The N adatom on the (111) surface of iridium (Ir) (Fm-3m, cubic) (unreconstructed, with the B step (close-packed, with a triangular microfacet), on the vicinal (332) surface with terraces 12.5 Å wide, one N per 8.1 Å of step, with N at the step, bonded to 2 Ir of the step's edge) was studied in PBEsol (remark: not checked against measurements), where its energy relative to its best terrace site equals -0.38 eV.
Within RPBE on rescaled PBEsol geometries, the C adatom on the (110) surface of tungsten (W) (Im-3m, cubic) (unreconstructed, with the step along [1-11], on the vicinal (5 4 -1) surface with terraces 11.6 Å wide, one C per 8.2 Å of step, with C at the step, bonded to 1 W of the step's edge and 2 W of the terrace) (remark: not checked against measurements) is found to have an energy relative to its best terrace site of 0.27 eV.
The O adatom on the (110) surface of nickel monoaluminide (NiAl) (Pm-3m, cubic) (unreconstructed, with the step along [1-11], on the vicinal (5 4 -1) surface with terraces 10.5 Å wide, one O per 9.9 Å of step, with O at the step, bonded to 1 Al of the step's edge, 1 Al of the step's foot and 1 Ni of the step's edge) was studied in PBEsol (remark: not checked against measurements), where its energy relative to its best terrace site equals -0.28 eV.
Adsorbed atomic F on the (111) surface of Al (Fm-3m) (unreconstructed, with the B step (close-packed, with a triangular microfacet), on the vicinal (332) surface with terraces 13.1 Å wide, one F per 8.5 Å of step, with F at the step, bonded to 2 Al of the step's edge) was studied in RPBE on rescaled PBEsol geometries (remark: not checked against measurements), where its energy relative to its best terrace site equals -0.14 eV.